Computed values

formula; case; theory; remark; result
Sn(NMe2)4 adsorbed on a free monolayer of MoS2, with one top S in 16 missing; coverage 0.72 per nm², intact; RPBE-D3//r2SCAN+rVV10; not checked against measurements; adsorption energy, defined as E(adsorbate/surface) − E(surface) − E(free adsorbate) -0.87 eV
MeCHO adsorbed on Si(100)-(2×1), with one OH and one H on each dimer, and every OH on the same side of the row; undissociated, 0.85 molecules/nm²; r2SCAN+rVV10; "not checked against measurements; at best metastable, as a reacted form is lower in r2SCAN+rVV10"; adsorption energy, defined as E(adsorbate/surface) − E(surface) − E(free adsorbate) -0.60 eV
HCl adsorbed on θ-TaN(0001) whose next N layer is fully replaced by NH; undissociated, 1.12 molecules/nm²; rev-vdW-DF2; "not checked against measurements; an idealized termination; at best metastable, as a reacted form is lower in r2SCAN+rVV10"; adsorption energy, defined as E(adsorbate/surface) − E(surface) − E(free adsorbate) -0.34 eV
SiMe3(OEt) adsorbed on α-cristobalite SiO2(101) with 2.4 OSiMe3 and 2.4 OH per nm²; undissociated, 0.61 molecules/nm²; rev-vdW-DF2//r2SCAN+rVV10; "not checked against measurements; distant slab atoms move, so it may depend on the cell's size; one of several forms of this termination"; adsorption energy, defined as E(adsorbate/surface) − E(surface) − E(free adsorbate) -0.52 eV
B2H6 adsorbed on Si0.5Ge0.5(100), with OH on each dimer's Si and H on its Ge, on alternate sides of the row; coverage 0.82 per nm², intact; ωB97M-V//r2SCAN+rVV10; "not checked against measurements; one random arrangement of the alloy"; adsorption energy, defined as E(adsorbate/surface) − E(surface) − E(free adsorbate) -0.32 eV
HCOOH adsorbed on Mo(110) precovered with 7.1 F per nm²; 1.12 nm² cell; RPBE//rev-vdW-DF2; "the same calculation in rev-vdW-DF2 missed its lab check on clean surfaces; the layer rearranges into a higher form than its reference, and a lower one may exist"; "energy of adsorption (negative = exothermic) 0.00 eV; change in adsorbate binding energy from the clean surface (positive = weakened, negative = strengthened) 0.67 eV"
WOCl4 adsorbed on amorphous Al2O3 with 7.2 OH per nm²; coverage 0.90 per nm², intact; HSE06-D3//r2SCAN+rVV10; "not checked against measurements; one small patch, and a learned potential made the glass; the surface is metastable, as it has a lower form; a bond of the surface opens"; adsorption energy, defined as E(adsorbate/surface) − E(surface) − E(free adsorbate) -1.89 eV
Al(CH3)3 on Cl/Rh(111) at an Cl precoverage of 6.0 atoms/nm²; in-plane cell area 1.01 nm²; rev-vdW-DF2; "this method missed its lab check on clean surfaces; the layer rearranges into a higher form than its reference, and a lower one may exist"; "energy of adsorption (negative = exothermic) -1.52 eV; change in adsorbate binding energy from the clean surface (positive = weakened, negative = strengthened) 0.70 eV"
NH2 adsorbed on a free monolayer of WS2; coverage 0.72 per nm², intact; HSE06-D3//r2SCAN+rVV10; not checked against measurements; adsorption energy, defined as E(adsorbate/surface) − E(surface) − E(free adsorbate) -0.20 eV
MeSH adsorbed on fluorinated monoclinic HfO2(-111), with 18.3 F per nm²; undissociated, 0.76 molecules/nm²; ωB97M-V//r2SCAN+rVV10; "not checked against measurements; the surface is metastable, as it has a lower form; a bond of the surface opens"; adsorption energy, defined as E(adsorbate/surface) − E(surface) − E(free adsorbate) -0.88 eV
SiH2Cl2 on unpassivated C54-TiSi2(001); undissociated, 0.64 molecules/nm²; rev-vdW-DF2; "not checked against measurements; may include a relaxation of the slab itself; the thin slab distorts; the surface is metastable, as it has a lower form; at best metastable, as a reacted form is lower in r2SCAN+rVV10"; adsorption energy, defined as E(adsorbate/surface) − E(surface) − E(free adsorbate) -1.30 eV
H2O/r-TiO2(110) (clean); undissociated, 0.87 molecules/nm²; RPBE-D3//r2SCAN+rVV10; depends on the slab's thickness; adsorption energy, defined as E(adsorbate/surface) − E(surface) − E(free adsorbate) -0.85 eV
atomic Cl adsorbed on GaAs(110), with one OH on each top Ga and one H on each top As; coverage 0.74 per nm²; HSE06-D3//r2SCAN+rVV10; "not checked against measurements; a bond of the surface opens"; "adsorption energy, defined as E(adsorbate/surface) − E(surface) − E(free adsorbate) -2.44 eV; adsorption energy relative to ½ Cl2 -1.13 eV"
WOCl2 adsorbed on Si-terminated tetragonal WSi2(112); -; r2SCAN+rVV10//rev-vdW-DF2; "the same calculation in rev-vdW-DF2 missed its lab check; may be bound too weakly, as this method favours another spin; some starts fell apart, so it may be short-lived"; "energy of adsorption (negative = exothermic) -4.39 eV; reaction energy to form it from solid tungsten and gaseous HCl, H2O and H2 -2.85 eV"
H-capped diamond(111) (one H on every first-layer C) with adsorbed TiCl4; undissociated, 1.14 molecules/nm²; HSE06-D3//r2SCAN+rVV10; "not checked against measurements; the gap nearly closes, so it's sensitive to the cell and method"; adsorption energy, defined as E(adsorbate/surface) − E(surface) − E(free adsorbate) -0.47 eV
(CH3)3CNH2 adsorbed on Ir(111) precovered with 11.6 F per nm²; 1.03 nm² cell; optB88-vdW//rev-vdW-DF2; the same calculation in rev-vdW-DF2 missed its lab check on clean surfaces; "energy of adsorption (negative = exothermic) -3.53 eV; change in adsorbate binding energy from the clean surface (positive = weakened, negative = strengthened) -1.91 eV"
SiH2 adsorbate on a bare m-ZrO2(-111) slab; undissociated, 0.75 molecules/nm²; RPBE-D3//r2SCAN+rVV10; "not checked against measurements; a bond of the surface opens"; adsorption energy, defined as E(adsorbate/surface) − E(surface) − E(free adsorbate) -1.75 eV
SiH2(NHtBu)2 adsorbed on β-Si3N4(0001) with 6.0 F and 6.0 NH per nm²; undissociated, 0.67 molecules/nm²; rev-vdW-DF2//r2SCAN+rVV10; not checked against measurements; adsorption energy, defined as E(adsorbate/surface) − E(surface) − E(free adsorbate) -0.60 eV
TaF5 on the bare TiN(100) surface; undissociated, 0.86 molecules/nm²; rev-vdW-DF2; "the same calculation in r2SCAN+rVV10 missed its lab check; counts from the monomer, though the vapour can be largely dimers"; adsorption energy, defined as E(adsorbate/surface) − E(surface) − E(free adsorbate) -3.25 eV
C2H2 adsorbate on Ru(10-15); -; r2SCAN+rVV10//rev-vdW-DF2; the same calculation in rev-vdW-DF2 missed its lab check; "energy of adsorption (negative = exothermic) -3.65 eV; formation energy relative to CH4(g) and H2(g) 1.26 eV"
SiI3CH2CHCH2 adsorbed on Ni-terminated δ-Ni2Si(100) (axes b < a < c); -; RPBE//rev-vdW-DF2; "the same calculation in rev-vdW-DF2 missed its lab check; some starts fell apart, so it may be short-lived"; "energy of adsorption (negative = exothermic) -0.75 eV; ΔE_f [CH4(g)/SiH4(g)/HI(g)/H2(g) reference] 0.73 eV"
Al(CH3)3 on Al-terminated θ-CuAl2(001) with 21.9 preadsorbed Cu atoms per nm²; in-plane cell area 1.46 nm²; rev-vdW-DF2; "this method missed its lab check on clean surfaces; the surface itself rearranges; the layer rearranges into a lower form than its reference; an adsorbed state may be short-lived; the layer has a lower arrangement that the search missed; the layer is metastable"; "energy of adsorption (negative = exothermic) -1.64 eV; change in adsorbate binding energy from the clean surface (positive = weakened, negative = strengthened) -0.65 eV"
SiMe3(NMe2) adsorbed on bare CoSi2(111), ending in a Si-Co-Si trilayer; undissociated, 0.91 molecules/nm²; r2SCAN+rVV10; not checked against measurements; adsorption energy, defined as E(adsorbate/surface) − E(surface) − E(free adsorbate) -1.11 eV
aniline adsorbed on 4H-SiC(0001), with one H on each top Si atom; undissociated, 1.02 molecules/nm²; RPBE-D3//r2SCAN+rVV10; not checked against measurements; adsorption energy, defined as E(adsorbate/surface) − E(surface) − E(free adsorbate) -0.46 eV